Computed values

WFe₅B₂ (102) surface in I4/mcm / r²SCAN / surface energy σ: 2.06 J/m2
TaReC (001) surface in P4/nmm / r²SCAN / surface energy σ: 1.90 J/m2
Nb₄V₃Mn₁₁ (111) surface in P4/mmm / r²SCAN / surface energy σ: 2.13 J/m2
MgVMo₃N₆ (112̄3) surface in P3̄1m / r²SCAN / surface energy σ: 2.22 J/m2
MnAl₃ (111) surface in I4/mmm / r²SCAN / surface energy σ: 1.12 J/m2
Cs₂AgSb (110) surface in Cmcm / r²SCAN / surface energy σ: 0.26 J/m2
LiCdBi (110) surface in F4̄3m / r2SCAN+D4 / surface energy σ: 0.43 J/m2
As₂Se₂S (102) surface in C2/m / r2SCAN+rVV10 / surface energy σ: 0.25 J/m2
NiTe (nickel monotelluride) in P4/nmm, (001) face / r2SCAN+rVV10 / surface energy σ: 0.31 J/m2
AlO(NO₃) in P2₁, (301̄) face / r²SCAN / surface energy σ: 0.46 J/m2
SrCaFeNbO₆ (110) surface in Cc / r²SCAN (remark: may be polar) / surface energy σ: 1.25 J/m2
LiMn₂Al (100) surface in F4̄3m / r²SCAN / surface energy σ: 1.54 J/m2
Cs₆MgSn₈ (211) surface in Pa3̄ / r²SCAN (remark: perhaps lowered by a distortion) / surface energy σ: 0.21 J/m2
BeMoN₂ (101̄1) surface in P6₃mc / r²SCAN (remark: may be polar) / surface energy σ: 2.64 J/m2
VSI in P21/m, (10-2) surface / r2SCAN+rVV10 / surface energy σ: 0.29 J/m2
SrCdI₄ (110) surface in Cmcm / r2SCAN+rVV10 / surface energy σ: 0.15 J/m2
V2SiO4 in Imma, (001) surface / r²SCAN (remark: may be polar) / surface energy σ: 1.40 J/m2
MoCo in P21/m, (102) surface / r²SCAN / surface energy σ: 2.55 J/m2
sinhalite (MgAlBO₄), (112) face / r2SCAN+rVV10 / surface energy σ: 1.85 J/m2
Si₂Te (010) surface in Cmcm / r2SCAN+rVV10 / surface energy σ: 0.17 J/m2
Os₂TaAl (221) surface in Fm3̄m / r²SCAN / surface energy σ: 3.53 J/m2
Li₂O (dilithium oxide) in P3̄, (022̄1) face / r²SCAN / surface energy σ: 0.67 J/m2
ScKr₂F₇ (001) surface in P4mm / r²SCAN / surface energy σ: 0.17 J/m2
FeCo₃ (001) surface in Immm / r²SCAN / surface energy σ: 2.51 J/m2
Mn₂WN₃ (130) surface in Cm / r²SCAN (remark: may be polar) / surface energy σ: 1.59 J/m2
LiInI₄ (lithium tetraiodoindate) in P2₁/c, (102) face / r2SCAN+rVV10 / surface energy σ: 0.20 J/m2
Mn₄RhAl (100) surface in Amm2 / r²SCAN / surface energy σ: 1.90 J/m2
PaSc₃OsPt₃Sb₄ (101̄1) surface in R3m / r²SCAN / surface energy σ: 1.32 J/m2
Fe₅BeB₂ (114) surface in I4/mcm / r²SCAN / surface energy σ: 2.87 J/m2
In₂GeTe (211) surface in I4̄2d / r2SCAN+rVV10 / surface energy σ: 0.61 J/m2
CsNdTe₄ (113) surface in P4/nbm / r2SCAN+rVV10 / surface energy σ: 0.46 J/m2
NdCoSi (101) surface in I4₁md / r²SCAN / surface energy σ: 1.43 J/m2